Computed values

crystal & space group & case & theory & result \\
\hline
orthorhombic Pd$_3$PtIn$_2$ intermetallic & #65 & - & r²SCAN & D(E$_F$) 0.31 per eV per atom \\
Mg14NiCrO16 & Pmmm & - & r2SCAN+U & electron effective mass along [100] 1.2 m₀; electron effective mass m$_e$* along the c direction 6.3 m₀; electron effective mass along b 17 m₀ \\
Co2AuGe4 & R-3m & - & r²SCAN & G-modulus 46.9 GPa; Young's modulus E 126 GPa; Poisson's ratio ν 0.34; density 9.35 g/cm^3; bulk modulus (K) 134 GPa; universal anisotropy factor A$_U$ 0.65 \\
Sc4MgZn3 & R-3m & - & r²SCAN & G-modulus 44.0 GPa; Young's modulus E 110 GPa; Poisson's ratio ν 0.25; density 4.27 g/cm^3; bulk modulus (K) 72.7 GPa; universal anisotropy factor A$_U$ 1.2 \\
KYGe2Cl8 & P-1 & - & HSE06 & computed minimum vertical gap between the valence and conduction bands 4.59 eV; computed band gap including spin-orbit coupling 4.46 eV \\
tetragonal ScRu$_2$Sn intermetallic & #123 & 119Sn Mössbauer parameters & r²SCAN & δ$_{IS}$ (Sn, rel. to CaSnO$_3$ or SnO$_2$) 1.29 mm/s; ΔE$_Q$(Sn) 0.61 mm/s; EFG tensor eigenvalue V$_{zz}$ for Sn -7.34 ×10²¹ V/m²; EFG asymmetry (Sn) 0.00 \\
tetragonal Ti$_2$Fe$_2$IrPtAl$_2$ & #115 & - & r²SCAN & bulk modulus 186 GPa \\
Cr2Ru2N & R-3m & - & r²SCAN & elastic constant C$_{11}$ 459 GPa; elastic constant C$_{12}$ 109 GPa; elastic constant C$_{13}$ 108 GPa; elastic constant C$_{33}$ 521 GPa; elastic constant C$_{44}$ 143 GPa; elastic constant C$_{14}$ 23.8 GPa \\
FeInUS3 & Cmcm & - & r²SCAN & computed band gap including spin-orbit coupling 0.00 eV \\
triclinic Mg$_7$FeSi$_4$O$_{16}$ & #2 & - & r2SCAN+U & m$_h$* along a 31 m₀ \\
hexagonal ScMo$_2$ intermetallic & #194 & - & r²SCAN & energy width ΔE of the hyperbolic window 0.00 eV; mean interband ε″ (800–2500 nm) 53 \\
orthorhombic mercury sulfide (HgS) & #31 & - & r2SCAN+rVV10 & electron DOS mass m$_{de}$ 0.24 m₀; conduction-band effective DOS at 300 K 3e+18 cm^-3; energy separation to the next conduction band 0.99 eV; hole effective mass 0.83 m₀; hole density-of-states effective mass 1.9 m₀; N$_V$ (300 K) 6.6e+19 cm^-3 \\
rhombohedral bismuth nickel iron oxide (BiNi$_2$FeO$_6$) & #146 & - & r2SCAN+U shifted to the HSE06 gap & computed optical absorption onset relative to E$_g$ 0.44 eV; threshold energy for direct absorption of 10 per micrometer 2.74 eV; 589 nm absorption coefficient due to k-conserving transitions 0.45 per μm; ideal solar cell efficiency for a 0.5 μm thick absorber with direct absorption only 15.6 % \\
hexagonal magnesium nickel silicide (MgNi$_6$Si$_4$) & #187 & - & r²SCAN & bulk modulus 180 GPa \\
cubic Hf$_2$CuZn intermetallic & #225 & - & r²SCAN & lightness (L*) 76; CIELAB red-green coordinate a* -2; b* 3; CIELAB chroma C* 3 \\
rhombohedral europium cadmium iodide (EuCd$_2$I$_6$) & #166 & - & r2SCAN+U & mean Eu spin magnetic moment including the spin polarization it induces 6.97 Bohr magnetons \\